First-principles data

## amorphous InGaZnO4 of low density (5.24 g/cm³), In atom (neighbours O at 2.11, 2.15, 2.33 and 2.34 Å; nearest metal Ga at 2.95 Å; 1.94 Å from the defect) with the most spin in its sphere at an O vacancy (charge +1; the missing O was bonded to 1 In, 1 Ga and 2 Zn; nearest metals In at 1.9 Å, Zn at 2.3 Å, Zn at 2.4 Å, Ga at 2.7 Å and Zn at 3.6 Å)
r²SCAN results
remark: a learned potential made the glass; this form is never the stable one in HSE06
net s spin on the atom (in its PAW sphere): 0.176 electrons
net p spin on the atom (in its PAW sphere): 0.080 electrons
net d spin on the atom (in its PAW sphere): -0.002 electrons

## beta-Si3N4 in P63/m, interstitial Ti, net spin 3 μB at charge +1 and 2 μB at charge 0
DD-r2SCAN + one-dimensional multiphonon theory with HSE06 coupling results
remark: one charge is never the lowest (negative U); the carrier changes its orbital on the way; from an extrapolated curve; other routes probably dominate; such values missed their lab check badly, and real capture can be far faster
direct multiphonon capture cross-section at 300 K (electron capture at charge +1): 3e-18 cm²

## SrPt2As2 in P2_1/c, structure optimized with r2SCAN, axes chosen so that a > c > b
r2SCAN + SOC results
mean Fermi velocity: 3.28 ×10⁵ m/s

## dissociation of adsorbed HCO into adsorbed CH and O on Mo(110)
RPBE//rev-vdW-DF2 results
activation barrier from the adsorbed reactant: 0.33 eV

## reaction H2O2 + Nb(O)(OH)2(NHNb(O)(OH)2) → Nb(O)(OH)2(NH2) + Nb(O)(OH)2(OOH) in aqueous solution, purely implicit solvation in pure water, undissociated molecules at 1 M
r2SCAN-D4/SMD//B3LYP-D4 results
remark: checked against only a few measurements
Gibbs energy of reaction at 25 °C: -59.7 kJ/mol

## amorphous In-Ga-Zn oxide (In:Ga:Zn = 2:2:1), Zn atom (bonded to 4 O; 2.69 Å from the defect) at interstitial H (charge -1; as a hydroxyl; nearest metals Zn at 2.2 Å, In at 2.5 Å, In at 2.6 Å, Ga at 2.7 Å and Zn at 2.7 Å)
HSE06 on r2SCAN geometries results
remark: such values missed their lab check; a learned potential made the glass; metals trap two of the electrons, and in HSE06 such forms are almost never as stable as charge +1; includes a lasting rearrangement of the glass
quadrupole coupling C_Q of ⁶⁷Zn: 17.3 MHz

## bis(1-dimethylamino-2-propoxo)nickel adsorbed on hydroxylated α-Al2O3(0001), with 15.3 bridging OH per nm², molecular adsorbate, areal density 0.73 nm⁻²
RPBE-D3//r2SCAN+rVV10 results
remark: not checked against measurements
adsorption energy (negative if bound): -1.43 eV

## gaseous SF5⁻, singlet, anion of: sulfur pentafluoride
ωB97X-D3(BJ) results
shortest S-F distance (center to ligand): 1.601 Å
longest S-F distance (center to ligand): 1.730 Å
smallest F-S-F angle: 85 degrees
largest F-S-F angle: 170 degrees